Computed values

At the DFT-r2SCAN level, triclinic Ca5Mo2N7 (P-1) shows a ΔH_f of -1.18 eV per atom. According to DFT-r2SCAN, monoclinic Ni2AlSi (P2_1) has a ΔH_f of -0.57 eV per atom. At the r2SCAN+rVV10 level, orthorhombic Rb2OsBr2Cl4 (Fmmm) shows a ΔH_f of -1.37 eV per atom. At the DFT-r2SCAN level, BaTeF6 (C2/m) shows a ΔH_f of -2.87 eV per atom. At the DFT-r2SCAN level, tetragonal Y2Rh5Ge2Bi (P4/mbm) shows a ΔH_f of -0.76 eV per atom. According to DFT-r2SCAN, hexagonal Mg3CoAl3Si2 (P-62m) has a ΔH_f of -0.15 eV per atom. At the DFT-r2SCAN level, tetragonal Mg3AgAu12 (P4/mmm) shows a ΔH_f of -0.31 eV per atom. At the DFT-r2SCAN level, orthorhombic V5Mo2Cr (Pbam) shows a ΔH_f of 0.02 eV per atom. According to r2SCAN+rVV10, triclinic C13H7Cl2N2O2 (P-1) has a ΔH_f of 0.01 eV per atom. According to DFT-r2SCAN, Ce3Pr5N8 (R-3m) has a ΔH_f of -1.59 eV per atom. At the DFT-r2SCAN level, tetragonal ZrCoNiSi2 (I-4m2) shows a ΔH_f of -0.80 eV per atom. According to DFT-r2SCAN, MgPd6Al (P4/mmm) has a ΔH_f of -0.53 eV per atom.